DFT results

| compound | space group | system | theory | remark | result |
|---|---|---|---|---|---|
| wurtzite-type Al0.86Sc0.14N(0001) capacitor with N-terminated TaN(111) electrodes at zero bias | - | 8-cation-layer monodomain film, minority cations ordered in zigzag chains, sharp interfaces, NaCl-type TaN electrodes strained to the film lattice, layer index increasing in the direction of the polarization | r2SCAN+rVV10 | not checked against measurements; an electrode reconstructed | Bader charge averaged over the cations in cation plane 1 2.32 e; Bader charge averaged over the cations in cation plane 2 2.32 e; Bader charge averaged over the cations in cation plane 3 2.32 e; Bader charge averaged over the cations in cation plane 4 2.32 e; Bader charge averaged over the cations in cation plane 5 2.32 e; Bader charge averaged over the cations in cation plane 6 2.32 e |
| hydroxylated α-Al2O3(0001) slab carrying 5.1 terminal OH and 5.1 bridging OH groups per square nanometre | - | reaction O-H* + ZrCl4 → O-ZrCl3* + HCl (first ligand exchange), slab area 1.37 nm² per cell | r2SCAN+rVV10 | - | slab HOMO energy vs. vacuum before reaction -7.48 eV; vacuum-aligned lowest empty level of the slab before the surface reaction -1.76 eV; energy of the slab's highest occupied state with respect to vacuum after reaction and desorption of any gaseous byproduct -7.53 eV; lowest unoccupied eigenvalue of the final-state slab (E_vac = 0, any gas-phase product removed) -3.48 eV |
| molybdenite (MoS2) | #194 | C–C complex (C_{S}–C_{S}), 2H polytype, at the measured lattice, charge -1, D3h symmetry, local vibrational mode: the 3rd highest of 5, shared by the defect's C and C, 2-fold degenerate | r²SCAN | - | ¹²C→¹³C isotope shift of the harmonic frequency with both defect C atoms substituted -24.9 cm-1 |
| SnSSe-on-PtSe2 bilayer, AbC BcA stacked, with the SnSSe layer ordered S-Sn-Se upward | - | site order bottom to top, uppercase = anion, coherently strained layers | optB86b-vdW | not checked against measurements | Ev vs. top-surface vacuum level -5.528 eV; EC − E_vac,top -5.235 eV |
| C | Fd-3m | Sn on C's site next to interstitial C, charge -2, Cs symmetry, local vibrational mode: the 5th highest of 6 found about its light atoms, mostly of atoms other than the defect's C | r²SCAN | the defect has a further local mode, which wasn't calculated | harmonic isotope shift ν(¹³C) − ν(¹²C) for substitution of the defect C atom -1.4 cm-1 |
| O-vacancy defect in a-In-Ga-Zn-O of metal composition In:Ga:Zn = 3:2:1 (atomic) | - | - | DD-PBE0 | a learned potential made the glass; not checked against measurements | inter-sample standard deviation of the long-range activation barrier for migration from the deepest site, charge state +2 0.22 eV |
| 2H-MoSe2 (P63/mmc) containing 2.0×10²¹ cm⁻³ substitutional Sb_Se defects (6.25% of Se sites) | - | bulk layered material, ordered neutral dopants, lattice constants fixed at pristine r2SCAN+rVV10 values, SOC neglected | TASK on r2SCAN+rVV10 geometries | not checked against measurements | total magnetization per dopant atom 0.79 μB; Sb local moment 0.11 μB; magnetic moment on the ligands of Sb 0.32 μB |
| amorphous-phase LaAlO3 | - | reaction La-O + H2 → La-H + H-O of one molecule with one La-O bond, for one 2.79 Å bond chosen for a low-energy transition state, attacked La bonded to 6 O, leaving O bonded to 4 La at 87°, 127° and 130° to that bond | r2SCAN on r2SCAN+rVV10 geometries | barely checked against measurements; a learned potential made the glass; probably about 0.2 eV too low, to judge by coupled cluster on molecules; the search is unsure in glasses with a metal; the attacked bond doesn't fully break | ETS (vs. free gas + empty glass) 0.40 eV; reaction barrier measured from the molecule's most stable state beside the bond 0.30 eV |
| first TS in the Si-O bond-breaking reaction of HF2⁻(aq) with the SiO2 model cluster Si(OSiH3)(OH)2-OSiH3 | - | no further explicit waters, etchant at 1 mol/L, associative path; at this point: Si-F forms | ωB97M-V/SMD//B3LYP-D4 | - | Wiberg bond index (WBI) for the Si-O bond to the departing group 0.62; central Si atomic charge (IAO) 1.91 e; IAO charge q(O) of the leaving atom -1.03 e; Wiberg bond index of the forming Si–F bond 0.23 |
| Ni3Al | Pm-3m | He trapped at a vacancy of Ni | PBEsol on rescaled r2SCAN geometries | not checked against measurements; run without spin, though r2SCAN would give the crystal moments | log₁₀(N_vac/N_host) for a trapped He fraction of 0.5 at T = 100 °C -29.0; log₁₀(N_vac/N_host) for a trapped He fraction of 0.5 at T = 400 °C -16.0; log₁₀(N_vac/N_host) for a trapped He fraction of 0.5 at T = 800 °C -10.0 |
| amorphous In-Ga oxide (In:Ga = 2:1) | - | O atom (bonded to 3 In and 1 Ga at 1.90 to 2.32 Å), defect-free, quenched sample 7 | LAK on r2SCAN geometries | such values missed their lab check; a learned potential made the glass | ¹⁷O quadrupolar coupling constant C_Q -2.62 MHz |
| non-crystalline Ga-Zn oxide of metal composition Ga:Zn = 2:1 | - | O atom (bonded to 2 Ga and 1 Zn; 3.44 Å from the defect) at interstitial H (charge -1; as H on metal; nearest metals Zn at 1.6 Å, Ga at 1.8 Å, Ga at 2.9 Å, Zn at 3.1 Å and Zn at 3.2 Å) | r²SCAN | such values missed their lab check; a learned potential made the glass; usually not the lowest form at this charge | ¹⁷O quadrupolar coupling constant C_Q 6.02 MHz; η (EFG) 0.56 |
| interstitial fluorine just below the copper (100) surface | - | 1.7 × 10¹⁴ F atoms/cm², most stable position in the 2.15–4.3 Å depth range | BEEF-vdW on rescaled rev-vdW-DF2 geometries | the same calculation in rev-vdW-DF2 missed its lab check on pure metals; reference state: has an imaginary mode, so a lower structure may lie near | energy difference ΔE with respect to F at the surface adsorption site 2.88 eV |
| Mo_i in amorphous TeO2 | - | charge +6, Fermi level at the gap centre, ⟨lowest-energy site⟩ averaged over the simulation cells | PBEsol on r2SCAN geometries | not checked against measurements; a learned potential made the glass | E_sol (ref. bulk Mo) -0.58 eV; solution energy relative to a free Mo atom -7.70 eV |
| reaction AlH3(N(CH3)3)* → AlH2(N(CH3)3)* + H* on Al-terminated θ-CuAl2(001) precovered with 0.5 iPr-amd per nm² | - | 1.83 nm² cell, iPr-amd: N,N'-diisopropylacetamidinate | optB88-vdW//rev-vdW-DF2 | the same calculation in rev-vdW-DF2 missed its lab check on clean surfaces' barriers; the clean surface's cell may differ in width | transition-state energy relative to that on the clean surface, both referenced to the gas phase 0.08 eV |
| the aqueous cleavage of the Si-N bond of Si(NHSiH3)(OH)2-NHSiH3 (a cluster model of silicon nitride) by HF2⁻ with NH4⁺ | - | 3 further explicit waters, etchant at 1 mol/L, its parts already together, associative path | LC-ωPBE-D3(BJ)/SMD//B3LYP-D4 | this method missed its lab check; ωB97M-V's Si-N barriers are far below those from measured etch rates | ΔG‡ at 25 °C (maximum rise in G from the reactants or any prior minimum) 52.3 kJ mol⁻¹; log10 of the reaction rate per bond in 1/s from the Eyring equation at 25 °C with the preassociated etchant complex at 1 M 3.6 |